## PbMg8Hg3S12 (space group #1), (11-1) slab
r²SCAN results
γ_surf: 0.48 J/m²

## FePb2 (space group #140), (001) slab
r²SCAN results
γ_surf: 0.51 J/m²

## MgCu2-type YFe2, (210) slab
r2SCAN+rVV10 results
γ_surf: 1.78 J/m²

## CaAu3Sn2 (space group #12), (201) slab
r²SCAN results
γ_surf: 0.61 J/m²

## Zn4OS3 (space group #215), (100) slab
r2SCAN+rVV10 results
γ_surf: 0.93 J/m²

## ZnGaAlO4 (space group #63), (112) slab
r²SCAN results
γ_surf: 1.18 J/m²

## ZrTiCo4 (space group F-43m), (331) surface
r²SCAN results
γ_surf: 2.47 J/m²

## Ca2TiRuO6 (space group #14), (11-1) slab
r²SCAN results
γ_surf: 1.39 J/m²

## LuAg2 (space group I4/mmm), (103) surface
r²SCAN results
γ_surf: 1.39 J/m²

## YIn3S6 (space group #146), (0001) slab
r²SCAN results
γ_surf: 0.26 J/m²

## Zn2AlO2N (space group #36), (100) slab
r2SCAN+rVV10 results
γ_surf: 1.17 J/m²

## La3Pt4Al7 (space group #12), (10-1) slab
r2SCAN+rVV10 results
γ_surf: 1.42 J/m²

## D022 NbPd3 (space group #139), (001) slab
r²SCAN results
γ_surf: 2.18 J/m²

## CaCu2Sn2 (space group #129), (111) slab
r²SCAN results
γ_surf: 0.84 J/m²

## Sr2Mg7 (space group #166), (10-10) slab
r²SCAN results
γ_surf: 0.68 J/m²

## In31OsTe16S32 (space group #8), (11-1) slab
r2SCAN+rVV10 results
γ_surf: 0.47 J/m²

## Zr2Ag (space group #139), (107) slab
r²SCAN results
γ_surf: 1.62 J/m²

## ThCoC2 (space group Amm2), (111) surface, no spin
r²SCAN results
γ_surf: 1.55 J/m²

## As2Se2S (space group #12), (20-1) slab
r2SCAN+rVV10 results
γ_surf: 0.31 J/m²

## eta′-Cu6Sn5, (010) slab
r²SCAN results
γ_surf: 0.85 J/m²

## Mn2FeGe (space group #216), (110) slab
r²SCAN results
γ_surf: 1.49 J/m²

## TiNbGa (space group #194), (21-30) slab
r²SCAN results
γ_surf: 2.35 J/m²

## Sc5Co2Ir (space group #140), (103) slab
r²SCAN results
γ_surf: 1.58 J/m²

## LaAu2In3 (space group #12), (31-1) slab
r²SCAN results
remark: perhaps lowered by a distortion
γ_surf: 0.81 J/m²

## ordered ZnSnAs0.5P1.5 (space group #5), (110) slab
r²SCAN results
remark: may be polar
γ_surf: 0.89 J/m²

## Ce3Bi2S (space group P-3m1), (10-12) surface
r²SCAN results
γ_surf: 0.54 J/m²

## BaAs2 (space group Pc), (010) surface, another cut
r2SCAN+rVV10 results
remark: may be polar
γ_surf: 0.65 J/m²

## ordered Hf0.5Ti0.5N (space group #12), (31-1) slab
r²SCAN results
γ_surf: 1.57 J/m²

## V3GeN (space group #63), (130) slab
GGA-PBEsol results
γ_surf: 1.63 J/m²

## Y2MgSe4 (space group #227), (311) slab
r2SCAN+rVV10 results
γ_surf: 0.80 J/m²

## CdZn4Te5 (space group P3m1), (11-21) surface
r2SCAN+rVV10 results
γ_surf: 0.41 J/m²

## ZrIrSi (space group #62), (210) slab
r²SCAN results
γ_surf: 2.16 J/m²